{"formula": "Ni21In2P6", "sg": "Fm-3m", "xc": "r²SCAN", "elastic stiffness constant C11 [GPa]": 281, "elastic stiffness constant C12 [GPa]": 165, "elastic stiffness constant C44 [GPa]": 62.3}
{"formula": "LiNbO3-type MgSnO3", "xc": "r²SCAN", "elastic stiffness constant C11 [GPa]": 314, "elastic stiffness constant C12 [GPa]": 120, "elastic stiffness constant C13 [GPa]": 106, "elastic stiffness constant C33 [GPa]": 287, "elastic stiffness constant C44 [GPa]": 102, "elastic stiffness constant C14 [GPa]": 2.5}
{"formula": "La3Y2TaN6", "sg": "C2/m", "xc": "r²SCAN", "elastic stiffness constant C46 [GPa]": 5.4}
{"formula": "La3Mg2Ni4", "sg": "C2/m", "xc": "r²SCAN", "elastic stiffness constant C44 [GPa]": 26.5, "elastic stiffness constant C55 [GPa]": 27.7, "elastic stiffness constant C66 [GPa]": 17.6, "elastic stiffness constant C15 [GPa]": -3.0, "elastic stiffness constant C25 [GPa]": -2.8, "elastic stiffness constant C35 [GPa]": 3.1}
{"formula": "La3Pt4Si4", "sg": "Immm", "xc": "r²SCAN", "elastic stiffness constant C44 [GPa]": 54.0, "elastic stiffness constant C55 [GPa]": 47.8, "elastic stiffness constant C66 [GPa]": 31.6}
{"formula": "Zr3TiAl8", "sg": "R3m", "xc": "r²SCAN", "elastic stiffness constant C11 [GPa]": 258, "elastic stiffness constant C12 [GPa]": 51.6, "elastic stiffness constant C13 [GPa]": 54.5, "elastic stiffness constant C33 [GPa]": 256, "elastic stiffness constant C44 [GPa]": 106, "elastic stiffness constant C14 [GPa]": 4.4}
{"formula": "LaCuZnFeO6", "sg": "Pc", "xc": "r2SCAN+U", "elastic stiffness constant C46 [GPa]": -10.6}
{"formula": "Er3NiSi3", "sg": "C2/m", "xc": "r²SCAN", "elastic stiffness constant C44 [GPa]": 83.7, "elastic stiffness constant C55 [GPa]": 61.6, "elastic stiffness constant C66 [GPa]": 75.5, "elastic stiffness constant C15 [GPa]": -3.2, "elastic stiffness constant C25 [GPa]": 2.9, "elastic stiffness constant C35 [GPa]": 1.2}